First-principles data

With DFT-r2SCAN, we obtain for RbAu4In2 (I4/mcm) (+0.8% uniaxial strain along [001]) a N(E) within ~0.4 eV of E_F of 0.348 states/eV per atom, a strain-induced change in total energy of 0.602 meV/atom and a uniaxial tensile stress (negative in compression) of 1.003 GPa.
With MACE-MPA-0 (machine-learned potential), we obtain for Pb4GeSeTe4 (R3m) (-1.6% biaxial strain in the (0001) plane) a strain-induced change in total energy of 2.791 meV/atom and a mean in-plane stress σ_∥ (positive = tensile) of -0.854 GPa.
Calculations on RuCo4Si10 (R-3m) (+1.5% uniaxial strain along [0001]) with DFT-PBE yield an a of 3.765 Å, a lattice constant c of 48.88 Å, a ρ_calc of 5.128 g/cc, a mean NN distance of 2.318 Å, a shortest bond length from Ru to its first coordination sphere of 2.459 Å and a d_max from Ru to its first coordination shell of 2.581 Å.
Calculations on NiFe (Pm-3m) with DFT-r2SCAN (remark: doubtful: it includes the strain energy of another functional's geometry) yield a formation energy of 0.05 eV/atom.